Computed values

rev-vdW-DF2 run on Tl4C2Ge [R3m] finished: N(E) within ~0.2 eV of EF = 0.390 states/eV per atom
LDA run on LaTiO3 (lanthanum titanium trioxide) [R-3c], under 2 GPa finished: N(E) within ~0.2 eV of EF = 0.414 states/eV per atom
PBEsol run on RuNiGaAl [P4mm] finished: N(E) within ~0.2 eV of EF = 0.349 states/eV per atom, mean Fermi speed = 5.286 10⁵ m/s
LDA run on Mn2ZnCoGe2 [P-6m2] finished: N(E) within ~0.2 eV of EF = 0.653 states/eV per atom, spin polarization near the Fermi level = -2.06 %, maximum spin magnetic moment on a single atom = 2.317 μ_B
rev-vdW-DF2 run on Mn2BiP2 [P63/mmc] finished: N(E) within ~0.2 eV of EF = 0.762 states/eV per atom, spin polarization near the Fermi level = -47.00 %, maximum spin magnetic moment on a single atom = 2.343 μ_B
r2SCAN run on La2RuAlO6 [P4/mmm] finished: N(E) within ~0.2 eV of EF = 0.166 states/eV per atom, spin polarization near the Fermi level = -87.39 %
SCAN run on RuNi2Cd [Fm-3m] finished: N(E) within ~0.2 eV of EF = 0.974 states/eV per atom, mean Fermi speed = 2.721 10⁵ m/s, spin polarization near the Fermi level = -58.66 %, maximum spin magnetic moment on a single atom = 1.698 μ_B
optB88-vdW run on InNbS4 [P-6m2], +3% axial strain in the [11-20] direction finished: N(E) within ~0.2 eV of EF = 1.063 states/eV per atom, E(ε) − E(0) = 3.615 meV/atom, tension-positive uniaxial stress = 1.914 GPa
PBE+D3(BJ) run on HfTaSe4 [C2/m], -1% biaxial strain in the (001) plane finished: N(E) within ~0.2 eV of EF = 0.346 states/eV per atom, E(ε) − E(0) = 1.345 meV/atom, mean in-plane stress σ∥ (positive = tensile) = -0.970 GPa
LDA run on CrB-type CaSi [Cmcm] finished: N(E) within ~0.2 eV of EF = 0.467 states/eV per atom
PBE+SOC run on Nb2SiC [P4/mmm], (001) in-plane biaxial strain of +2%, no out-of-plane cell relaxation finished: N(E) within ~0.2 eV of EF = 0.558 states/eV per atom, mean Fermi speed = 5.393 10⁵ m/s
PBE run on La2WMoN6 [Pmm2], at 5 GPa finished: N(E) within ~0.2 eV of EF = 0.103 states/eV per atom
PBE run on PtCo3SiS2 [R-3m], under 10 GPa finished: N(E) within ~0.2 eV of EF = 0.800 states/eV per atom, spin polarization near the Fermi level = 14.64 %, maximum spin magnetic moment on a single atom = 0.600 μ_B
TPSS run on ordered Sn0.3Ge0.6Si0.1 [R3m] finished: N(E) within ~0.2 eV of EF = 0.041 states/eV per atom
r2SCAN run on Si2CGe [Pmm2], [100]–[001] shear strain: +4.5% finished: N(E) within ~0.2 eV of EF = 0.111 states/eV per atom
PBE run on CuIn2 [R3m] finished: N(E) within ~0.2 eV of EF = 0.409 states/eV per atom, mean Fermi speed = 10.38 10⁵ m/s
LDA run on SbVSe4 [P-6m2] finished: N(E) within ~0.2 eV of EF = 0.460 states/eV per atom, spin polarization near the Fermi level = -26.97 %, maximum spin magnetic moment on a single atom = 1.132 μ_B
r2SCAN run on Ga2AlN2As [P3m1] finished: N(E) within ~0.2 eV of EF = 0.161 states/eV per atom
PBEsol run on CsCl-type VMn finished: N(E) within ~0.2 eV of EF = 0.356 states/eV per atom, mean Fermi speed = 5.128 10⁵ m/s, G_Hill = 129.7 GPa, E_VRH = 334.6 GPa, single-crystal elastic constant C11 = 534.1 GPa, single-crystal elastic constant C12 = 131.2 GPa
WC run on TaNbAsP [Imm2], [001]–[010] shear strain: +2.25% (remark: doubtful) finished: N(E) within ~0.2 eV of EF = 0.143 states/eV per atom
r2SCAN run on CrSi2-type tantalum digermanide, ε = +3% along [0001], all other strain components zero finished: N(E) within ~0.2 eV of EF = 0.398 states/eV per atom
LDA run on NaYPb2O6 [P4/mmm] (remark: doubtful) finished: N(E) within ~0.2 eV of EF = 0.066 states/eV per atom
LDA run on VNbO4 [Cmmm] finished: N(E) within ~0.2 eV of EF = 0.608 states/eV per atom, spin polarization near the Fermi level = 76.74 %, maximum spin magnetic moment on a single atom = 1.281 μ_B
PBE run on ordered Zr0.5Ti0.5Ge [Pmmn] finished: N(E) within ~0.2 eV of EF = 0.399 states/eV per atom